1. PbInScCl₆ (No. 149): WC calculated minimum direct band gap 3.197 eV
2. MgSiO₃ (No. 14), +2% (100) biaxial strain: DD-PBE0 calculated band gap 8.4 eV [expt.: unstrained MgSiO3 (enstatite, Pbca): band gap 8.8 eV (300 K, normal-incidence specular reflectance)]